Simulation summary

Crystal	System	Functional	Remark	Result
low-density amorphous InGaZnO₄ (5.24 g/cm³)	O atom (bonded to 1 In, 1 Ga and 1 Zn; 3.71 Å from the defect) at an O vacancy with one H 2.3 Å away (charge +1; as H on metal; the missing O was bonded to 1 In, 1 Ga and 1 Zn; the metals nearest to the vacant site are In at 2.1 Å, Zn at 2.4 Å, Ga at 3.3 Å, In at 3.5 Å and Zn at 3.7 Å)	LAK on r2SCAN geometries	such values missed their lab check; a learned potential made the glass; includes a lasting rearrangement of the glass	quadrupole coupling C_Q of ¹⁷O 5.20 MHz
Si(100)-(2×1), with one H on each dimer atom	band of the bend of CH bonded to two C and Si (mixed with the bend of CH bonded to two C; C-C stretch of CH bonded to two C; the 3rd highest in wavenumber of 3 such; one mode per cell) at the reacting site after the step Si-H* + CoCp2 → Si-C5H5* + CoH(C5H5), 1.2 nm² cell	GGA-PBEsol	not checked against measurements; the product may have lower forms	infrared intensity (per cell, field normal to the surface) 3.2 km/mol
GaN	Ca_Ga–Si_Ga, charge 0, C1 symmetry, local vibrational mode: the 2nd highest of 9, mainly a stretch of N-Si	r²SCAN	-	share of the mode's kinetic energy (on an N 1.78 Å from the defect's Si) 0.62; share of the mode's kinetic energy (on the defect's Si) 0.19
single boron adatom on the bare NiSi(010) surface indexed in the Pnma setting with b as the smallest lattice parameter	-	r2SCAN+rVV10	this method missed its lab check on barriers; a lower route may have been missed; it lies within the top layers, so is no ordinary adatom; probably depends on the cell's size; the thin slab distorts; the surface is metastable, as it has a lower form	hopping diffusion barrier in the easiest direction 0.919 eV